Computed values

At the mBJ level, WMoCuYO8 (P1) shows a hole mass (harmonic mean over directions) of 2.697 m_e.
At the HLE16 level, In5P4As (I-4) shows a hole mass (harmonic mean over directions) of 0.181 m_e.
At the GLLB-SC level, Hf4Se5S3 (Pm) shows a hole mass (harmonic mean over directions) of 0.337 m_e.
At the LMBJ level, CdPb4TeS4 (Immm) shows a hole mass (harmonic mean over directions) of 0.238 m_e.
According to HSE, CdZn3O8 (R-3) has a hole mass (harmonic mean over directions) of 1.153 m_e and an energy of mixing from ZnO2 and CdO2 in the Pa-3 structure of 22.10 meV/atom.
According to r²SCAN, YLi2O6I (R-3) (remark: doubtful) has a hole mass (harmonic mean over directions) of 2.788 m_e.
According to GGA-PBEsol, Bi3SbSe6 (P21/m) (remark: doubtful) has a hole mass (harmonic mean over directions) of 0.388 m_e.
According to GGA-PBEsol, TlY2RbS4 (P-6m2) has a hole mass (harmonic mean over directions) of 0.851 m_e, a shear modulus (Hill average) of 27.64 GPa, a Young's modulus (Hill average) of 69.69 GPa, an elastic constant C11 of 86.46 GPa and an elastic constant C12 of 30.10 GPa.
At the HLE17 level, IrRaNaH6 (F-43m) (remark: doubtful) shows a hole mass (harmonic mean over directions) of 7.875 m_e.
At the r²SCAN level, Cd4ZnHgS3Te3 (Cm) (remark: doubtful: the gap is so narrow that the bands may be inverted) shows a hole mass (harmonic mean over directions) of 0.182 m_e.
According to r²SCAN, Sn2BaTe3 (Pmc21) has a hole mass (harmonic mean over directions) of 0.650 m_e.
At the r²SCAN level, Li4SSe (P4/mmm) shows a hole mass (harmonic mean over directions) of 0.716 m_e.
At the r2SCAN+SOC level, TlSe-type InKS2 shows a hole mass (harmonic mean over directions) of 1.058 m_e.
According to GGA-PBEsol, MgGa2SnAs4 (I-42m) has a hole mass (harmonic mean over directions) of 0.073 m_e, a shear modulus (Hill average) of 28.86 GPa, a Young's modulus (Hill average) of 74.63 GPa, an elastic constant C11 of 84.23 GPa, an elastic constant C12 of 47.28 GPa and an elastic constant C13 of 46.96 GPa.
At the rev-vdW-DF2 level, Mo2WSe3Te3 (Cm) shows a hole mass (harmonic mean over directions) of 1.215 m_e.
According to r2SCAN+SOC, ScAsTe (Pnma) (remark: doubtful: the gap is so narrow that the bands may be inverted) has a hole mass (harmonic mean over directions) of 0.340 m_e.